Calculated properties

HSE06 ΔSCF predicts that a Zn atom (bonded to 3 O at 1.97 to 2.16 Å and 1 Zn at 2.81 Å; 1.8 Å from the defect's centre; 2.9 Å into the amorphous InGaZn4O7 from the interface) at an O vacancy (charge 0; 2.2 Å into the amorphous InGaZn4O7 from the interface) in a stack of bilayer of a-Al2O3 on top of a-InGaZn4O7 (remark: atoms' shifts narrowly missed their lab check; one small model of the interface) has a defect-induced shift in the Zn 2p binding energy of the same atom of 0.14 eV.
r2SCAN ΔSCF gives a Zn atom (neighbours O at 2.02, 2.03, 2.06, 2.07 and 2.14 Å; nearest metal Ga at 2.72 Å) in amorphous In-Ga-Zn oxide (In:Ga:Zn = 1:4:1) (defect-free, quenched sample 5) (remark: not checked against measurements; a learned potential made the glass) a Zn 2p chemical shift in binding energy, referenced to the average of all Zn sites in the defect-free film of -0.43 eV.
r2SCAN ΔSCF predicts that a Zn atom (with a share of the trapped electrons; neighbours O at 1.94, 1.95 and 2.07 Å; nearest metal Zn at 2.42 Å; 4.34 Å from the defect) at interstitial H (charge -1; as a hydroxyl; nearest metals Zn at 2.4 Å, Zn at 2.4 Å, In at 2.6 Å, Zn at 2.7 Å and In at 2.9 Å) in indium zinc oxide (amorphous, 1 In per 5 Zn) (remark: not checked against measurements; a learned potential made the glass; it may ionize in a larger cell; metals trap two of the electrons, and in HSE06 such forms are almost never as stable as charge +1; without the cell's charged background, about 0.2 eV higher per unit of positive charge) has a Zn 2p chemical shift in binding energy, referenced to the average of all Zn sites in the defect-free film of 0.03 eV.
r2SCAN ΔSCF gives a Zn atom (with a share of the trapped electrons; neighbours O at 2.02, 2.02 and 2.08 Å; nearest metal Ga at 2.46 Å; 1.74 Å from the defect) at an O vacancy (charge 0; the missing O was bonded to 1 Ga and 3 Zn; nearest metals Ga at 1.4 Å, Zn at 1.7 Å, Zn at 1.8 Å, Zn at 2.5 Å and Zn at 3.5 Å) in amorphous phase of In-Ga-Zn-O with 1:3:6 cation stoichiometry (remark: not checked against measurements; a learned potential made the glass) a Zn 2p chemical shift in binding energy, referenced to the average of all Zn sites in the defect-free film of 0.12 eV.
r2SCAN ΔSCF gives the nearest metal to an H on metal at an O vacancy holding two H (charge 0) in indium zinc oxide (amorphous, 2 In per 1 Zn) (remark: not checked against measurements; a learned potential made the glass; some sites include a lasting rearrangement of the glass) a Zn 2p binding energy minus its mean value in the defect-free film (averaged over 4 Zn sites) of 0.17 eV, a ΔEB(Zn 2p) relative to the Zn average in the defect-free film (minimum of 4 Zn sites) of 0.03 eV, an Eb(Zn 2p, highest of 4 Zn sites) − Eb(Zn 2p, defect-free film mean) of 0.35 eV and a site-to-site variation (1σ) in the Zn 2p core-level shift across the 4 sites where the atom in question is Zn of 0.14 eV.
HSE06 ΔSCF on r2SCAN geometries gives the nearest metal to an H on metal at interstitial H (charge -1) in amorphous phase of In-Ga-Zn-O with 2:1:2 cation stoichiometry (remark: not checked against measurements; a learned potential made the glass; without the cell's charged background, about 0.2 eV higher per unit of positive charge; some sites include a lasting rearrangement of the glass; most sites probably have a lower form) an average Zn 2p BE shift for the 12 sites with 3 O and 1 H nearest neighbors (vs. the Zn mean in the defect-free film) of -0.05 eV and an average Zn 2p BE shift for the 4 sites with 4 O and 1 H nearest neighbors (vs. the Zn mean in the defect-free film) of -0.25 eV.
HSE06 ΔSCF on r2SCAN geometries gives the nearest metal to an H on metal at an O vacancy holding one H (charge -1; with two electrons trapped on metals) in amorphous InGaZnO4 (remark: not checked against measurements; a learned potential made the glass; without the cell's charged background, about 0.2 eV higher per unit of positive charge; some sites may ionize in a larger cell; some sites include a lasting rearrangement of the glass; most sites are probably less stable than at charge +1) a Zn 2p binding energy minus its mean value in the defect-free film (averaged over 24 Zn sites) of 0.01 eV, a ΔEB(Zn 2p) relative to the Zn average in the defect-free film (minimum of 24 Zn sites) of -0.55 eV, an Eb(Zn 2p, highest of 24 Zn sites) − Eb(Zn 2p, defect-free film mean) of 0.53 eV, an average Zn 2p BE shift for the 16 sites with 3 O and 1 H nearest neighbors (vs. the Zn mean in the defect-free film) of 0.09 eV and an average Zn 2p BE shift for the 7 sites with 4 O and 1 H nearest neighbors (vs. the Zn mean in the defect-free film) of -0.15 eV.
HSE06 ΔSCF on r2SCAN geometries predicts that a Zn atom (neighbours O at 1.90, 1.99, 2.04 and 2.04 Å; nearest metal Ga at 2.62 Å; 2.44 Å from the defect) at interstitial H (charge +1; as a hydroxyl; nearest metals Zn at 2.4 Å, Zn at 2.6 Å, Zn at 2.8 Å, Ga at 2.9 Å and In at 3.0 Å) in amorphous phase of In-Ga-Zn-O with 1:1:2 cation stoichiometry (remark: not checked against measurements; a learned potential made the glass; includes a lasting rearrangement of the glass; without the cell's charged background, about 0.2 eV higher per unit of positive charge) has a Zn 2p chemical shift in binding energy, referenced to the average of all Zn sites in the defect-free film of 0.37 eV.
r2SCAN ΔSCF gives a Zn atom (neighbours O at 1.91, 1.98 and 2.08 Å; H at 1.63 Å; nearest metal Zn at 2.73 Å; 1.63 Å from the defect) at interstitial H (charge -1; as H on metal; nearest metals Zn at 1.6 Å, Zn at 1.7 Å, Zn at 2.0 Å, Zn at 2.7 Å and Zn at 3.4 Å) in gallium zinc oxide (amorphous, 1 Ga per 2 Zn) (remark: not checked against measurements; a learned potential made the glass; usually not the lowest form at this charge; without the cell's charged background, about 0.2 eV higher per unit of positive charge) a Zn 2p chemical shift in binding energy, referenced to the average of all Zn sites in the defect-free film of -0.01 eV.
LAK ΔSCF on r2SCAN geometries gives a metal with a share of the trapped electrons at an O vacancy (charge 0) in indium zinc oxide (amorphous, 1 In per 3 Zn) (remark: not checked against measurements; a learned potential made the glass; some sites may ionize in a larger cell; some sites aren't minima in HSE06; some sites include a lasting rearrangement of the glass) a Zn 2p binding energy minus its mean value in the defect-free film (averaged over 16 Zn sites) of 0.04 eV, a ΔEB(Zn 2p) relative to the Zn average in the defect-free film (minimum of 16 Zn sites) of -0.35 eV, an Eb(Zn 2p, highest of 16 Zn sites) − Eb(Zn 2p, defect-free film mean) of 0.52 eV and a site-to-site variation (1σ) in the Zn 2p core-level shift across the 16 sites where the atom in question is Zn of 0.25 eV.
r2SCAN ΔSCF predicts that a Zn atom (neighbours O at 1.99, 2.01 and 2.03 Å; H at 1.66 Å; nearest metal Zn at 2.77 Å; 1.66 Å from the defect) at an O vacancy with one H 4.1 Å away (charge -1; as H on metal; the missing O was bonded to 2 In and 2 Zn; the metals nearest to the vacant site are Zn at 1.6 Å, In at 1.8 Å, In at 2.5 Å, In at 3.1 Å and Zn at 3.3 Å) in indium zinc oxide (amorphous, 1 In per 1 Zn) (remark: not checked against measurements; a learned potential made the glass; metals trap two of the electrons, and in HSE06 such forms are almost never as stable as charge +1; without the cell's charged background, about 0.2 eV higher per unit of positive charge) has a Zn 2p chemical shift in binding energy, referenced to the average of all Zn sites in the defect-free film of 0.38 eV.
LAK ΔSCF on r2SCAN geometries predicts that a Zn atom (neighbours O at 1.90, 1.95, 1.96 and 2.05 Å; nearest metal Ga at 2.79 Å; 2.31 Å from the defect) at an O vacancy (charge +2; the missing O was bonded to 1 In, 2 Ga and 1 Zn; nearest metals In at 2.1 Å, Zn at 2.3 Å, Ga at 2.4 Å, Ga at 2.4 Å and In at 2.8 Å) in amorphous phase of In-Ga-Zn-O with 1:3:2 cation stoichiometry (remark: not checked against measurements; a learned potential made the glass; without the cell's charged background, about 0.2 eV higher per unit of positive charge) has a Zn 2p chemical shift in binding energy, referenced to the average of all Zn sites in the defect-free film of -0.01 eV.
LAK ΔSCF on r2SCAN geometries gives a Zn atom (neighbours O at 1.79, 1.82 and 2.11 Å; nearest metal Zn at 3.02 Å; 2.32 Å from the defect) at an O vacancy (charge +2; the missing O was bonded to 5 Zn; nearest metals Zn at 2.3 Å, Zn at 2.3 Å, Zn at 2.4 Å, Zn at 2.6 Å and Zn at 2.7 Å) in amorphous Ga-Zn oxide (Ga:Zn = 1:5) (remark: not checked against measurements; a learned potential made the glass; includes a lasting rearrangement of the glass; without the cell's charged background, about 0.2 eV higher per unit of positive charge) a Zn 2p chemical shift in binding energy, referenced to the average of all Zn sites in the defect-free film of 0.92 eV.
PBEsol ΔSCF on r2SCAN geometries predicts that the tin-zinc pair (SnGa–ZnGa) in wurtzite GaN (P6_3mc, no. 186) (charge 0, atom: Zn with 4 N at 2.00 to 2.04 Å, part of the defect) (remark: such values missed their lab check, which had only other elements) has a Zn 2p core-level binding energy shift relative to substitutional Zn on the Ga site in charge state -1 of 0.46 eV.
r2SCAN ΔSCF gives a Zn atom (neighbours O at 1.92, 1.92 and 1.96 Å; H at 1.62 Å; nearest metal Ga at 2.85 Å; 1.62 Å from the defect) at interstitial H (charge -1; as H on metal; nearest metals Zn at 1.6 Å, Ga at 1.8 Å, Ga at 2.7 Å, Ga at 2.8 Å and Ga at 2.8 Å) in gallium zinc oxide (amorphous, 5 Ga per 1 Zn) (remark: not checked against measurements; a learned potential made the glass; usually not the lowest form at this charge; without the cell's charged background, about 0.2 eV higher per unit of positive charge) a Zn 2p chemical shift in binding energy, referenced to the average of all Zn sites in the defect-free film of 0.13 eV.
r2SCAN ΔSCF predicts that a Zn atom (neighbours O at 2.01, 2.07 and 2.21 Å; H at 1.63 and 1.79 Å; nearest metal Ga at 2.95 Å; 1.63 Å from the defect) at an O vacancy holding two H (charge 0; as two H on metals; the missing O was bonded to 2 Ga and 2 Zn; nearest metals Zn at 1.7 Å, Ga at 2.0 Å, Ga at 2.2 Å, Zn at 2.4 Å and Zn at 3.5 Å) in gallium zinc oxide (amorphous, 2 Ga per 1 Zn) (remark: not checked against measurements; a learned potential made the glass) has a Zn 2p chemical shift in binding energy, referenced to the average of all Zn sites in the defect-free film of 0.18 eV.
LAK ΔSCF on r2SCAN geometries predicts that a Zn atom (neighbours O at 1.95, 1.98, 2.06, 2.10 and 2.44 Å; nearest metal Zn at 2.98 Å; 3.72 Å from the defect) at interstitial H (charge +1; as a hydroxyl; nearest metals Ga at 2.4 Å, Ga at 2.5 Å, Ga at 2.6 Å, Zn at 2.9 Å and Zn at 3.1 Å) in gallium zinc oxide (amorphous, 1 Ga per 1 Zn) (remark: not checked against measurements; a learned potential made the glass; includes a lasting rearrangement of the glass; without the cell's charged background, about 0.2 eV higher per unit of positive charge) has a Zn 2p chemical shift in binding energy, referenced to the average of all Zn sites in the defect-free film of -0.02 eV.
r2SCAN ΔSCF predicts that a Zn atom (neighbours O at 1.91, 1.97 and 2.14 Å; H at 1.64 Å; nearest metal In at 3.03 Å; 1.64 Å from the defect) at an O vacancy holding one H (charge -1; as H on metal; the missing O was bonded to 1 In, 1 Ga and 2 Zn; nearest metals Zn at 1.6 Å, Ga at 1.7 Å, Zn at 2.0 Å, In at 2.6 Å and Zn at 3.2 Å) in amorphous phase of In-Ga-Zn-O with 4:2:3 cation stoichiometry (remark: not checked against measurements; a learned potential made the glass; it may ionize in a larger cell; metals trap two of the electrons, and in HSE06 such forms are almost never as stable as charge +1; without the cell's charged background, about 0.2 eV higher per unit of positive charge) has a Zn 2p chemical shift in binding energy, referenced to the average of all Zn sites in the defect-free film of 0.15 eV.
LAK ΔSCF on r2SCAN geometries gives a Zn atom (neighbours O at 1.88, 1.90, 1.94 and 2.20 Å; nearest metal Ga at 2.83 Å; 3.06 Å from the defect) at interstitial H (charge +1; as a hydroxyl; nearest metals Ga at 2.4 Å, Ga at 2.8 Å, Ga at 2.8 Å, Zn at 2.8 Å and Ga at 2.9 Å) in amorphous phase of In-Ga-Zn-O with 1:2:1 cation stoichiometry (remark: not checked against measurements; a learned potential made the glass; includes a lasting rearrangement of the glass; without the cell's charged background, about 0.2 eV higher per unit of positive charge) a Zn 2p chemical shift in binding energy, referenced to the average of all Zn sites in the defect-free film of -0.41 eV.
r2SCAN ΔSCF predicts that a Zn atom (neighbours O at 1.88, 1.92 and 1.94 Å; H at 1.85 Å; nearest metal Ga at 2.88 Å; 1.85 Å from the defect) at an O vacancy holding one H (charge +1; as H on metal; the missing O was bonded to 1 In and 2 Zn; nearest metals Zn at 1.9 Å, Zn at 2.0 Å, In at 2.1 Å, In at 3.3 Å and Ga at 3.4 Å) in amorphous In-Ga-Zn oxide (In:Ga:Zn = 3:1:2) (remark: not checked against measurements; a learned potential made the glass; without the cell's charged background, about 0.2 eV higher per unit of positive charge) has a Zn 2p chemical shift in binding energy, referenced to the average of all Zn sites in the defect-free film of 0.40 eV.
HSE06 ΔSCF predicts that a Zn atom (bonded to 3 O at 1.94 to 2.01 Å and 1 N at 2.01 Å; bonded to the added N; 2.3 Å into the amorphous InGaZnO4 from the interface) at N on O's site with added H (charge +6; 0.2 Å into the amorphous InGaZnO4 from the interface) in a stack of model 2 of an amorphous SiO2 film on amorphous InGaZnO4 (remark: atoms' shifts narrowly missed their lab check; one small model of the interface; includes a wider rearrangement of the stack; an unsure alignment) has a Zn 2p core-electron binding energy shift (ΔCEBE), zeroed at the interior average of the amorphous InGaZnO4 film without the defect of 1.94 eV.
r2SCAN ΔSCF on HSE06 geometries predicts that a Zn atom (bonded to 3 O at 1.97 to 2.15 Å and 1 Ga at 2.48 Å; 1.6 Å from the defect's centre; 1.3 Å into the amorphous In3GaZn2O8 from the interface) at an O vacancy (charge 0; 0.5 Å into the amorphous In3GaZn2O8 from the interface) in a stack of amorphous HfO2 on amorphous In3GaZn2O8 (remark: atoms' shifts narrowly missed their lab check; one small model of the interface) has a defect-induced shift in the Zn 2p binding energy of the same atom of 0.27 eV.
HSE06 ΔSCF on r2SCAN geometries gives a Zn atom (neighbours O at 1.88, 1.91, 2.02 and 2.41 Å; nearest metal Zn at 2.77 Å; 2.28 Å from the defect) at an O vacancy (charge +2; the missing O was bonded to 2 In and 2 Zn; nearest metals Zn at 2.3 Å, Zn at 2.3 Å, In at 2.7 Å, In at 3.0 Å and Zn at 3.0 Å) in indium zinc oxide (amorphous, 1 In per 2 Zn) (remark: not checked against measurements; a learned potential made the glass; without the cell's charged background, about 0.2 eV higher per unit of positive charge) a Zn 2p chemical shift in binding energy, referenced to the average of all Zn sites in the defect-free film of 0.66 eV.
LAK ΔSCF on r2SCAN geometries gives a Zn atom (neighbours O at 1.92, 1.98, 2.01 and 2.02 Å; nearest metal Zn at 2.85 Å) in amorphous phase of In-Ga-Zn-O with 3:1:1 cation stoichiometry (defect-free, quenched sample 5) (remark: not checked against measurements; a learned potential made the glass) a Zn 2p chemical shift in binding energy, referenced to the average of all Zn sites in the defect-free film of 0.10 eV.
HSE06 ΔSCF on r2SCAN geometries predicts that a Zn atom (with a share of the trapped electrons; neighbours O at 2.02, 2.08 and 2.10 Å; nearest metal Zn at 2.43 Å; 1.63 Å from the defect) at an O vacancy (charge 0; the missing O was bonded to 1 In, 1 Ga and 2 Zn; nearest metals Zn at 1.6 Å, Zn at 1.6 Å, In at 2.0 Å, Ga at 2.3 Å and Zn at 3.3 Å) in amorphous In-Ga-Zn oxide (In:Ga:Zn = 2:1:3) (remark: not checked against measurements; a learned potential made the glass) has a Zn 2p chemical shift in binding energy, referenced to the average of all Zn sites in the defect-free film of -0.05 eV.
r2SCAN ΔSCF gives a lead substitutional on zinc (PbZn) in zinc blende ZnS (charge 0, atom: Zn with 4 S at 2.33 to 2.34 Å, 5.4 Å from the defect) (remark: such values missed their lab check, which had only other elements) a Zn 2p BE shift vs. pristine crystal of 0.03 eV, an initial-state Zn 2p binding-energy shift with respect to the pristine crystal of 0.02 eV and a core-hole screening component of the zinc 2p XPS chemical shift vs. the defect-free crystal of 0.01 eV.
r2SCAN ΔSCF gives a Zn atom (neighbours O at 1.94, 2.01 and 2.10 Å; H at 1.58 Å; nearest metal Zn at 2.73 Å; 1.58 Å from the defect) at interstitial H (charge -1; as H on metal; nearest metals Zn at 1.6 Å, In at 2.6 Å, Zn at 2.7 Å, Ga at 3.1 Å and Zn at 3.1 Å) in amorphous phase of In-Ga-Zn-O with 5:1:6 cation stoichiometry (remark: not checked against measurements; a learned potential made the glass; usually not the lowest form at this charge; includes a lasting rearrangement of the glass; without the cell's charged background, about 0.2 eV higher per unit of positive charge) a Zn 2p chemical shift in binding energy, referenced to the average of all Zn sites in the defect-free film of 0.21 eV.
HSE06 ΔSCF on r2SCAN geometries gives a Zn atom (neighbours O at 1.88, 1.97, 1.98 and 1.99 Å; nearest metal Zn at 3.03 Å) in amorphous In-Ga-Zn oxide (In:Ga:Zn = 5:1:3) (defect-free, quenched sample 5) (remark: not checked against measurements; a learned potential made the glass) a Zn 2p chemical shift in binding energy, referenced to the average of all Zn sites in the defect-free film of -0.13 eV.
HSE06 ΔSCF gives a Zn atom (bonded to 4 O at 1.95 to 2.17 Å and 1 F at 2.11 Å; bonded to the added F; 4.0 Å into the amorphous InGaZnO4 from the interface) at Sn on Ga's site with added F (charge 0; 2.8 Å into the amorphous InGaZnO4 from the interface) in a stack of bilayer of a-Al2O3 on top of a-InGaZnO4 (remark: atoms' shifts narrowly missed their lab check; one small model of the interface; includes a wider rearrangement of the stack) a defect-induced shift in the Zn 2p binding energy of the same atom of -0.24 eV.
r2SCAN ΔSCF on HSE06 geometries predicts that a Zn atom (bonded to 4 O at 1.88 to 2.22 Å; 2.3 Å from the defect's centre; 1.5 Å into the amorphous InGa3Zn2O8 from the interface) at interstitial H (charge +1; 0.9 Å into the amorphous InGa3Zn2O8 from the interface) in a stack of amorphous Al2O3 on amorphous InGa3Zn2O8 (remark: atoms' shifts narrowly missed their lab check; one small model of the interface) has a Zn 2p core-electron binding energy shift (ΔCEBE), zeroed at the interior average of the amorphous InGa3Zn2O8 film without the defect of 1.02 eV.
PBEsol ΔSCF on r2SCAN geometries gives the vacancy-hydrogen pair (V(Zn)–H(i)) in zinc blende ZnSe (F-43m, no. 216) (charge -1, atom: Zn with 4 Se at 2.40 to 2.49 Å, 3.9 Å from the defect) (remark: such values missed their lab check, which had only other elements) a Zn 2p BE shift vs. pristine crystal of -0.48 eV.
LAK ΔSCF on r2SCAN geometries predicts that a Zn atom (neighbours O at 1.95, 1.97, 2.01 and 2.02 Å; nearest metal Zn at 3.01 Å; 2.14 Å from the defect) at an O vacancy (charge +2; the missing O was bonded to 1 In and 2 Zn; nearest metals Zn at 2.0 Å, Zn at 2.1 Å, In at 2.3 Å, Zn at 3.2 Å and In at 3.6 Å) in indium zinc oxide (amorphous, 5 In per 1 Zn) (remark: not checked against measurements; a learned potential made the glass; without the cell's charged background, about 0.2 eV higher per unit of positive charge) has a Zn 2p chemical shift in binding energy, referenced to the average of all Zn sites in the defect-free film of 0.59 eV.